We ran PET-OMat-S (machine-learned potential) on cubic TiRe2Mo (#225) and found that its ΔH_f is -0.3 eV per atom.
We ran DFT (PBEsol) on tetragonal Li2CdPbO4 (#121) and found that its ΔH_f is -1.3 eV per atom.